Simulation summary

compound	symmetry	case	theory	calculated E<sub>g</sub> [eV]
InAlBi2	I-42d	(110) surface, 9.3 Å film	sX-LDA	0.61
Ni<sub>3</sub>Cu<sub>2</sub>Ge<sub>2</sub>	R-3m	-	HSE12s	0.00